Calculated properties

Q: What does DFT-PBEsol give for Ba2IrZnSe6 (Fm-3m)?
A: The cell volume per atom is 24.9 Å³ per atom.

Task: estimate the OFR2 result for Sc₅Ag₄Sn (#123).
Answer: E_form -0.34 eV per atom

Task: estimate the TM result for Cr₂Ir (#227).
Answer: computed energy band gap 0.00 eV

Q: What does optB88-vdW give for ordered Y₃Sc₀.₅In₀.₅N₄ (#12) (remark: doubtful: it includes the strain energy of another functional's geometry)?
A: The E_form is -1.97 eV per atom.

Q: What does HSE06+BSE give for BaAl₂In₂O₇ (#176) (P = 4.5 GPa)?
A: The 589 nm refractive index with excitonic contributions included is 1.847.

Q: What does DFT-PBEsol give for HfTi₂MoC₂N₂ (#5) (Imm2 site ordering)?
A: The cell volume per atom is 10.3 Å³ per atom.

Q: What does r2SCAN+rVV10 give for Mo₂Sn₃S₆Se₄ (#156) (remark: doubtful: the average over energy may be far from the value at the Fermi level itself, and can even change the other way)?
A: The electronic DOS in a window of about ±0.4 eV centered on the Fermi energy is 0.287 states/eV per atom.

When unstrained CaWO4 (tetragonal, I41/a) is measured, the refractive index is 1.92 (anisotropic).
Q: What does DFT-PBEsol give for CaWO4 (I41/a) (+6.75% shear strain between [110] and [001])?
A: The photon energy at which the absorption coefficient reaches 10 μm⁻¹ is 4.399 eV, the R at 589 nm is 15.15 %, the index of refraction at 589 nm is 2.275, the extinction coefficient k at 589 nm is 0.000, the index of refraction at 193 nm is 2.244 and the extinction coefficient k at 193 nm is 0.911.

Task: estimate the PET-OMat-S (machine-learned potential) result for TaCu2In (P4/mmm).
Answer: polycrystalline shear modulus in the Voigt-Reuss-Hill approximation 49.19 GPa, Young's modulus E in the Hill approximation 129.7 GPa, C11 174.7 GPa, C12 94.62 GPa, C13 99.92 GPa and C33 140.2 GPa

Task: estimate the r2SCAN+D3(BJ) result for La2CAt2 (P-3m1).
Answer: cell volume per atom 32.9 Å³ per atom

Q: What does r2SCAN+D3(BJ) give for Ag₂IrBr₆ (#148)?
A: The electronic DOS in a window of about ±0.2 eV centered on the Fermi energy is 0.991 states/eV per atom, the polycrystalline shear modulus in the Voigt-Reuss-Hill approximation is 8.39 GPa, the Young's modulus E in the Hill approximation is 22.48 GPa, the C11 is 49.78 GPa, the C12 is 30.85 GPa and the C13 is 12.03 GPa.

Q: What does PBEsol+DMFT give for Co₅Al (#123)?
A: The long-time d-shell moment in the paramagnet (maximum over sites) is 0.909 μ_B, the maximum equal-time d-shell moment is 1.664 μ_B and the quasiparticle mass enhancement 1/Z is 2.345.